Calculations on In2BP3 (I-4m2, tetragonal) (-1.5% biaxial strain in the (001) plane, other dimensions held) with PET-MAD-S 1.6 (machine-learned potential) yield an energy relative to the unstrained cell of 5.369 meV/atom and a mean in-plane stress, positive in tension of -2.916 GPa.
With r²SCAN+D3(BJ), we obtain for In3GaTe2SeS (Cm, monoclinic) (+6.75% shear strain between [001] and [010]) an energy relative to the unstrained cell of 10.48 meV/atom and a shear stress of 1.580 GPa.
Calculations on SnGe3S2Se2 (R3m, rhombohedral) (-0.5% biaxial strain in the (0001) plane) with DFT (PBEsol) yield an energy relative to the unstrained cell of 0.342 meV/atom and a mean in-plane stress, positive in tension of -0.502 GPa.
With DFT (PBEsol), we obtain for K2ThCu2S4 (C2/m, monoclinic) (+0.5% biaxial strain in the (100) plane) an energy relative to the unstrained cell of 0.297 meV/atom and a mean in-plane stress, positive in tension of 0.421 GPa.
Calculations on plattnerite (lead dioxide) (+1.5% biaxial strain in the (110) plane) with DFT (r2SCAN) yield an energy relative to the unstrained cell of 7.258 meV/atom and a mean in-plane stress, positive in tension of 5.308 GPa.
Calculations on KRb3Pt2H4 (P-4m2, tetragonal) (-2.4% uniaxial strain along [100]) with PET-MAD-S 1.6 (machine-learned potential) yield an energy relative to the unstrained cell of 1.334 meV/atom and a uniaxial stress, positive in tension of -0.714 GPa.
With DFT (r2SCAN), we obtain for AgPbSeF (P4/nmm, tetragonal) (-0.5% biaxial strain in the (001) plane) an energy relative to the unstrained cell of 0.274 meV/atom and a mean in-plane stress, positive in tension of -0.438 GPa.
Calculations on SrB2PtO6 (R-3, rhombohedral) (+1% biaxial strain in the (11-20) plane) with DFT (r2SCAN) yield an energy relative to the unstrained cell of 1.434 meV/atom and a mean in-plane stress, positive in tension of 1.980 GPa.